Computed values

Ti3NbPb2C2 [No. 156] by DFT-r2SCAN => shear modulus 67 GPa, Young's modulus 171 GPa
BaCu2Se2 [No. 139] by DFT-r2SCAN => energy of formation -1.02 eV per atom